silicon, zinc-boron pair (Zn_Si–B_Si), charge 0, spin 1/2, about Cs symmetry, nucleus: Si with 4 Si at 2.35 to 2.36 Å, 3.79 Å from the atom with the most spin, mean of 2 alike
functional: r2SCAN on HSE06 geometries
remark: the ground state is unsure; probably depends on the cell's size
Voronoi spin population of the atom: 0.016 electrons